Computed values

Calculations on Fe(i) in hexagonal Al3C8V12 in P63/mcm, No. 193 with r²SCAN yield a volume that one added Fe atom takes up of 11.9 Å³ and a change of the cell's net moment with one Fe atom added of 2.83 μB.
Calculations on interstitial Fe in MnFe14Si in Cmmm with r²SCAN (remark: with one Mn atom pushed out of its site) yield a volume that one added Fe atom takes up of 18.6 Å³.